{"compound": "short-circuited W(110)/Hf₀.₅Zr₀.₅O₂(001)/W(110) capacitor with a polar Pca2_1 film", "system": "8 cation planes thick, ordered alloy, bcc W strained to fit the film, single domain, polarization counted from cubic fluorite, with Sn in place of all the outermost cations at its top interface", "method": "LDA on r²SCAN+rVV10 geometries", "remark": "not checked against measurements; an interface reacted; such voltages were far off in lab checks, mostly with the wrong sign", "built-in potential at zero displacement field (top minus bottom electron barrier) [V]": 0.45}